DFT results

barium vanadium trisulfide (No. 221), at 6 GPa by DFT-r2SCAN (remark: doubtful) => net magnetization 0.19 Bohr magnetons per atom